DFT results

Task: estimate the rVV10 result for Cs2SnBr2Cl2I2 in Fmmm (remark: doubtful: it includes the strain energy of another functional's geometry).
Answer: energy of formation -1.5 eV per atom

Q: What does PBEsol+U give for LiAg3TiS4 in P-43m?
A: The highest zone-centre vibration of the computed cell is 360.9 cm⁻¹, the Poisson's ratio (Hill average) is 0.345, the longitudinal speed of sound in a polycrystal is 3.597 km/s, the transverse speed of sound in a polycrystal is 1.749 km/s and the elastic Debye temperature is 207.6 K.